SrCuAlN (space group P4/nmm) | PBEsol | density of states within about 0.4 eV of the Fermi energy 0.267 states/eV per atom
Ti2VC (space group No. 194), (11-20) surface, film 7.3 angstroms in thickness | r2SCAN+rVV10 | density of states within about 0.2 eV of the Fermi energy 0.658 states/eV per atom